First-principles data

At the r2SCAN+rVV10 level, NaAg2Br3 [I4/mmm] shows a calculated band gap of 1.7 eV.
According to r2SCAN meta-GGA, Ti3MnCu2S8 [#166] (remark: metallic, and in good metals electrons carry most of the heat) has a bulk over shear modulus of 2.38, a longitudinal sound speed of 6.02 km/s, a transverse sound speed of 3.12 km/s, a mean sound speed of 3.50 km/s, a Debye temperature of 398 K and a minimum lattice thermal conductivity of 1.0 W/(m K).
At the r2SCAN meta-GGA level, Al2CrV5 [#139] shows a largest spin moment within a sphere of 0.94 μB.
At the r2SCAN+U shifted to the HSE06 gap level, Co6OF11 [#8] shows a refractive index at long wavelengths of 1.68, an electronic permittivity of 2.81, a refractive index at 589 nm of 1.74, a birefringence at long wavelengths of 0.243, a birefringence at 589 nm of 0.355 and a Abbe number of 9.2.
According to r2SCAN meta-GGA, RhNiSr [#74] has a field gradient Vzz (Sr) of -0.78 ×10²¹ V/m², a field gradient's asymmetry (Sr) of 0.90, a quadrupole coupling size (Sr) of 5.73 MHz, a highest NQR line (Sr) of 0.889 MHz, a field gradient Vzz (Ni) of 0.60 ×10²¹ V/m² and a field gradient's asymmetry (Ni) of 0.91.
According to r2SCAN+U, Zr2CoNaF11 [#12] has a density of 3.68 g/cm³.
According to r2SCAN meta-GGA, InCo2FeN [#123] has a magnetisation of 0.89 T and a spin polarisation at Fermi level of -33 %.
At the r2SCAN meta-GGA level, GaAgY3 [#63] shows a shear modulus of 31.8 GPa, a Young's modulus of 81.4 GPa, a Poisson ratio of 0.28, a density of 5.77 g/cm³, a hydrostatic bulk modulus of 60.9 GPa and a universal anisotropy index of 0.58.
According to r2SCAN+rVV10, the 119Sn Mössbauer effect in SnBiBa2Te5 [#36] has an isomer shift against CaSnO3 or SnO2 (Sn) of 2.72 mm/s, a quadrupole splitting (Sn) of 0.77 mm/s, a field gradient Vzz (Sn) of -8.18 ×10²¹ V/m² and a field gradient's asymmetry (Sn) of 0.93.
According to r2SCAN meta-GGA, In2Ti6H [#225] has a net magnetic moment of 0.0 μB per atom.
At the r2SCAN meta-GGA level, Ag12Zn3Al [P4/mmm] shows an absorption of a small sphere in water (400 to 700 nm) of 28 μm²/μm³ and an absorption of a small sphere in water (700 to 1350 nm) of 0.83 μm²/μm³.
According to r2SCAN+rVV10, AcPm2K3Se6 [#12] has a distance to the next valence band of 0.00 eV.
At the r2SCAN meta-GGA level, AlLi2Na3Si2O8 [#64] shows a formation energy of -2.7 eV per atom.
According to r2SCAN meta-GGA, Ag4Cu3 [#139] has a mean interband ε2 from 800 to 2500 nm of 4.7.
According to r2SCAN+rVV10, C14H12CuN6NiO2 [#15] has a hole mass (along c) of 1.4 m_e.
According to r2SCAN+rVV10, AgKCl4 [#15] has an electron density of states mass of 9.4 m_e, an effective density of conduction states at 300 K of 7.3e+20 per cm³, a distance to the next conduction band of 0.00 eV, a hole mass of 3.4 m_e, a hole density of states mass of 8.3 m_e and an effective density of valence states at 300 K of 6e+20 per cm³.